1. SrAu₂Ge₂ (I4/mmm, #139): WC formation energy -0.49 eV/atom